Crystal	Symmetry	Case	Method	Remark	Result
Ca(HF2)2	Fddd	T = 300 K	DFT-r2SCAN	-	a-axis κph within one 100 nm crystallite 3.5 W/m·K; phonon thermal conductivity in the b direction inside one 100 nm grain 3.3 W/m·K; intragrain lattice thermal conductivity along c for a grain size of 100 nm 1.7 W/m·K
Li2Ga2GeS6	Fdd2	-	DFT-r2SCAN	-	per-axis rms displacement of Li atoms from equilibrium at 0 K 0.117 Å; per-axis rms displacement of Ga atoms from equilibrium at 0 K 0.045 Å; per-axis rms displacement of Ge atoms from equilibrium at 0 K 0.043 Å; per-axis rms displacement of S atoms from equilibrium at 0 K 0.056 Å
Ba2Ca3Ga2	C2/m	-	DFT-r2SCAN	-	magnitude of CQ(Ga) 25.9 MHz; maximum gallium nuclear quadrupole resonance (NQR) frequency 14.8 MHz
Ti3AlC2	P6_3/mmc	neutral Ti vacancy, Wyckoff position 4f (1/3, 2/3, 0.13), Ti-rich conditions	DFT-r2SCAN	ends as Al on Ti's site beside a vacancy of Al	energy of formation 4.43 eV
Cs2OsCl6	I4/mmm	-	r2SCAN+rVV10	-	magnitude of CQ(Os) 802 MHz; maximum osmium nuclear quadrupole resonance (NQR) frequency 402 MHz
Pt3Sn(111) in contact with AlPO4(10−12)	-	-	r2SCAN+rVV10 with HSE06 band edges	-	Ec − EF at the interface 3.84 eV
Mn4AuZnN2	Amm2	-	DFT-r2SCAN	-	main component Vzz of the EFG tensor at Au 6.31 ×10²¹ V/m²; electric field gradient asymmetry η at the gold nucleus 0.46; magnitude of CQ(Au) 83.5 MHz; maximum gold nuclear quadrupole resonance (NQR) frequency 43.2 MHz
amorphous Al3O3N	-	N on O's site, mean over sites	DFT-HSE06	this method failed its lab check in oxides; a learned potential made the glass	(-/0) level relative to the valence band maximum 1.56 eV; (-/0) level's depth below the conduction band minimum 3.01 eV